compound; system; theory; remark; initial-state Zn 1s binding-energy shift (relative to its element's mean in the defect-free film) [eV]; initial-state Zn 1s binding-energy shift (relative to the same atom without the defect) [eV]
amorphous In-Zn oxide (In:Zn = 1:5); "Zn atom (bonded to 4 O; 3.64 Å from the defect) at an O vacancy (charge 0; the missing O was bonded to 1 In and 3 Zn; nearest metals Zn at 1.5 Å, Zn at 2.0 Å, Zn at 2.4 Å, In at 2.5 Å and Zn at 3.1 Å)"; r²SCAN; "not checked against measurements; a learned potential made the glass; with the core hole its sign may differ"; -0.33; -0.10
non-crystalline In–Ga–Zn oxide with [In]:[Ga]:[Zn] = 1:1:2; "Zn atom (neighbours O at 1.86, 1.86 and 1.87 Å; nearest metal Zn at 2.93 Å; 2.38 Å from the defect) at an O vacancy (charge +2; the missing O was bonded to 1 Ga and 2 Zn; nearest metals Zn at 2.4 Å, Zn at 2.5 Å, Ga at 3.0 Å, Zn at 3.1 Å and Ga at 3.3 Å)"; r²SCAN; "not checked against measurements; a learned potential made the glass; without the cell's charged background, about 0.2 eV higher per unit of positive charge; with the core hole its sign may differ"; 0.65; 1.09
non-crystalline In-Zn oxide of metal composition In:Zn = 1:1; "Zn atom (bonded to 4 O; 2.45 Å from the defect) at interstitial H (charge +1; as a hydroxyl; nearest metals Zn at 2.5 Å, Zn at 2.5 Å, Zn at 2.5 Å, In at 2.7 Å and In at 2.8 Å)"; r²SCAN; "not checked against measurements; a learned potential made the glass; includes a lasting rearrangement of the glass; without the cell's charged background, about 0.2 eV higher per unit of positive charge; with the core hole its sign may differ"; 0.40; 0.15
non-crystalline Ga-Zn oxide of metal composition Ga:Zn = 5:1; "Zn atom (bonded to 5 O; 2.77 Å from the defect) at an O vacancy (charge +2; the missing O was bonded to 2 Ga and 2 Zn; nearest metals Ga at 2.2 Å, Ga at 2.4 Å, Zn at 2.5 Å, Zn at 2.8 Å and Ga at 3.4 Å)"; r²SCAN; "not checked against measurements; a learned potential made the glass; without the cell's charged background, about 0.2 eV higher per unit of positive charge; with the core hole its sign may differ"; -0.02; 0.00
amorphous InGaZnO4 of low density (5.53 g/cm³); "Zn atom (bonded to 5 O; 2.73 Å from the defect) at two interstitial H from a split H2 (charge 0; as one H on metal and a hydroxyl; the metals nearest to either H are Zn at 1.6 Å, Ga at 2.4 Å, Zn at 2.5 Å, Ga at 2.6 Å and Zn at 2.7 Å)"; r²SCAN; "not checked against measurements; a learned potential made the glass; with the core hole its sign may differ"; -0.70; 0.03
non-crystalline In–Ga–Zn oxide with [In]:[Ga]:[Zn] = 2:1:1; "Zn atom (bonded to 4 O; 3.88 Å from the defect) at an O vacancy holding one H (charge -1; as H on metal; the missing O was bonded to 1 In, 2 Ga and 1 Zn; nearest metals Ga at 1.6 Å, Ga at 1.6 Å, Zn at 2.1 Å, In at 2.1 Å and In at 3.7 Å)"; r²SCAN; "not checked against measurements; a learned potential made the glass; it may ionize in a larger cell; metals trap two of the electrons, and in HSE06 such forms are almost never as stable as charge +1; without the cell's charged background, about 0.2 eV higher per unit of positive charge; with the core hole its sign may differ"; 0.07; -0.25
amorphous In-Ga-Zn oxide (In:Ga:Zn = 1:2:1); "Zn atom (bonded to 4 O; 2.76 Å from the defect) at an O vacancy holding one H (charge +1; as H on metal; the missing O was bonded to 1 In and 2 Ga; nearest metals Ga at 1.8 Å, In at 2.3 Å, Zn at 2.8 Å, Zn at 2.8 Å and Zn at 3.1 Å)"; r²SCAN; "not checked against measurements; a learned potential made the glass; without the cell's charged background, about 0.2 eV higher per unit of positive charge; with the core hole its sign may differ"; 0.15; -0.07
non-crystalline Ga-Zn oxide of metal composition Ga:Zn = 1:5; "Zn atom (bonded to 4 O; 3.56 Å from the defect) at an O vacancy holding one H (charge +1; as H on metal; the missing O was bonded to 5 Zn; nearest metals Zn at 1.9 Å, Zn at 2.3 Å, Zn at 2.3 Å, Zn at 2.4 Å and Zn at 2.7 Å)"; r²SCAN; "not checked against measurements; a learned potential made the glass; without the cell's charged background, about 0.2 eV higher per unit of positive charge; with the core hole its sign may differ"; -0.06; 0.07